First-principles data

The (100) face of Al4CoB2O10 (space group #14) (terminated by a half layer of Co over O) was studied in r2SCAN+U, where its depth of empty surface states below the conduction band minimum equals 1.50 eV and its isotropic surface stress f (tensile positive) equals 2.0 N/m.
Within DFT (r2SCAN), the (111) face of B2 RhFe (space group #221) (terminated by a half layer of Fe over Rh) is found to have a WF of 4.11 eV.
Within DFT (r2SCAN), the (100) surface of YBiCu2O2S2 (space group P4mm) (ending in BiCuOS over YCuOS, from the bulk band edges) is found to have an ionization potential of 4.58 eV.
The Se vacancy in In2BaSe4 (space group #70) (site 32h at 0.0 0.25 0.66) was studied in r2SCAN+rVV10 with HSE06 band edges (remark: further charges may be stable), where its ZPL energy for hole capture by the +1 charge state equals 1.43 eV, its reorganization energy for hole capture by the q = +1 defect equals 1.31 eV, its average vibrational quantum for hole capture by a center of charge +1 equals 10 meV, its lower-bound estimate of the Huang–Rhys parameter S for hole trapping in charge state +1 equals 136.8 and its classical hole capture barrier (q = +1) equals 0.00 eV.
Within DFT (r2SCAN), the (001) surface of Ca2MgAl2Si3O12 (space group P-1) (ending in O over O and O) is found to have an occupied surface-state energy relative to the VBM of 0.55 eV, a depth of empty surface states below the conduction band minimum of 0.40 eV and an isotropic surface stress f (tensile positive) of 3.6 N/m.
A complex of the Si vacancy and As on the Si site in quartz (SiO2) (space group #154) was studied in DFT (r2SCAN) (remark: As_Si–v_Si(+1) may not be converged), where its complex binding energy (As_Si• + V_Si× -> (As_Si-V_Si)•, energy cost of separating the pair) equals 0.97 eV.
The (101) face of Bi2Pt4Ti3Sb2 (space group #121) (terminated by a half layer of Bi over Pt, from the bulk band edges) was studied in hybrid DFT (HSE06), where its ionization potential equals 4.60 eV.
The neutral Mn vacancy in Cu7Mn (space group #225) (Mn-rich) was studied in DFT (r2SCAN), where its formation energy without structural relaxation equals 1.13 eV and its total moment difference (final − initial) equals 4.4 μ_B.
Within DFT (r2SCAN), Sc on Hf's site next to Si on Hf's site in HfZrO4 (space group Pc) (an ordered alloy) is found to have an acceptor ionization energy (0/-) of 0.53 eV.
Within DFT (r2SCAN), Ti4C3N (space group #221) is found to have an average volume per atom of 9.9 Å^3/atom.
Migration of the Ge interstitial in zinc-blende ZnTe (2+ charge state) was studied in hybrid DFT (HSE06) (remark: this method missed its lab check), where its barrier to long-range migration in 3D equals 1.39 eV.
Within r2SCAN with HSE06 band edges, Si on the P site in marcasite-type FeP2 (space group #58) is found to have a number of unpaired electrons (q = +1) of 0.00, a number of unpaired electrons (q = 0) of 1 and a number of unpaired electrons (q = -1) of 0.00.
The (001) face of C12H6Br2Cu2FeN8 (space group #15) (terminated by H over H) was studied in r2SCAN+rVV10, where its isotropic surface stress f (tensile positive) equals -0.4 N/m.
The (001) face of Ba2Sc2B4O11 (space group #15) (terminated by a half layer of Sc2O2 over O, from the bulk band edges) was studied in hybrid DFT (HSE06), where its conduction band minimum below the vacuum level equals 0.84 eV.
The (110) surface of Sr3ZnCoO6 (space group C2/c) (ending in O over SrZn, O, Sr and O, from the bulk band edges) was studied in hybrid DFT (HSE06), where its ionization potential equals 5.23 eV.
Within hybrid DFT (HSE06), antisite Sb on the Ga sublattice in ordered Ga0.5Al0.5Sb (space group #160) (remark: further charges may be stable) is found to have a (2+/+) defect level above the top of the valence band of 0.54 eV, a (2+/+) defect level below the bottom of the conduction band of 0.51 eV, a (+/0) defect level above the top of the valence band of 0.85 eV and a donor ionization energy (+/0) of 0.20 eV.
C on P's site in chalcopyrite InGaP2 (space group I-42d) was studied in hybrid DFT (HSE06), where its acceptor ionization energy (0/-) equals 0.04 eV and its (0/-) defect level below the bottom of the conduction band equals 1.93 eV.
C26H24Cd2N6O14 (space group #2) was studied in r2SCAN+rVV10, where its E_exf (unrelaxed layer) equals 23.6 meV/Å^2, its bulk interlayer spacing equals 6.34 Å and its d_min (interlayer, atom to atom) equals 1.72 Å.
Within r2SCAN+rVV10 with HSE06 band edges, In vacancy in InGaAs2 (space group I-42d) is found to have a (+/3-) defect level above the top of the valence band of 0.52 eV and a (+/3-) defect level below the bottom of the conduction band of 0.34 eV.
The (100) surface of PtAsP (space group P213) (ending in AsP over Pt) was studied in DFT (r2SCAN), where its occupied surface-state energy relative to the VBM equals 0.30 eV, its depth of empty surface states below the conduction band minimum equals 0.38 eV and its isotropic surface stress f (tensile positive) equals -0.9 N/m.
A random alloy of AgIn0.233Al0.767O2 (space group R-3m) was studied in DFT (r2SCAN), where its average volume per atom equals 11.8 Å^3/atom.
Within DFT (r2SCAN), the (001) surface of Sc2Cr3Si4 (space group P41212) (ending in half a plane of Cr over Sc) is found to have a magnetic moment within the atomic spheres of the uppermost Cr atoms of 3.50 μ_B.
Within hybrid DFT (HSE06), the (010) face of MoCaO4 (space group #12) (terminated by 2 O (out of 6 O) over Ca, a half layer of Mo, 4 O (out of 6 O) and Ca2Mo2O4, from the bulk band edges) is found to have a conduction band minimum below the vacuum level of 2.37 eV.
The Te vacancy in CdAg2SiTeSe3 (space group #8) was studied in r2SCAN+rVV10 with HSE06 band edges, where its number of unpaired electrons (q = +2) equals 0.00, its number of unpaired electrons (q = 0) equals 0.00, its number of unpaired electrons (q = -1) equals 1 and its number of unpaired electrons (q = -2) equals 0.00.
Within DFT (r2SCAN), the (110) surface of scheelite-type KTcO4 (space group I41/a) (ending in O over O) is found to have a shift of the outer O atoms toward the vacuum, relative to the slab midplane of -0.06 Å.
Within r2SCAN+rVV10, the (110) face of K3BP2 (space group #15) (terminated by KP over K) is found to have an occupied surface-state energy relative to the VBM of 0.14 eV and an isotropic surface stress f (tensile positive) of 0.1 N/m.
Within hybrid DFT (HSE06), a complex of the Ge vacancy and Sn on the Ge site in zinc-blende Si0.5Ge0.5 (an ordered alloy) (remark: Sn_Ge–v_Ge(-2) can rearrange into a lower defect; shallow levels aren't counted) is found to have a most negative thermodynamically stable charge state of -2 e.
The (011) face of In3Ir2TiHf2 (space group #38) (terminated by In over Ir and Hf) was studied in DFT (r2SCAN), where its WF equals 4.56 eV.
Electron self-trapping in tetragonal NbYO4 (space group #88) was studied in DFT (r2SCAN), where its polaron self-trapping energy equals 0.70 eV, its trap level below the conduction band edge equals 1.64 eV, its lattice distortion energy equals 0.94 eV and its hopping activation energy Ea equals 0.27 eV.
Within hybrid DFT (HSE06), Zr on the Pr site in InPrO3 perovskite (remark: further charges may be stable; 4f levels left out) is found to have a (+/-) defect level above the top of the valence band of 4.17 eV and a (+/-) defect level below the bottom of the conduction band of 0.04 eV.
The (110) face of CdMgSi2As4 (space group #82) (terminated by As over CdSi, from the bulk band edges) was studied in hybrid DFT (HSE06), where its ionization potential equals 5.56 eV.
Within hybrid DFT (HSE06), Sb on the Ge site in KGeO5P (space group #33) (site 4a at 0.13 0.5 0.56) is found to have a (+/-) defect level above the top of the valence band of 3.95 eV and a (+/-) defect level below the bottom of the conduction band of 1.69 eV.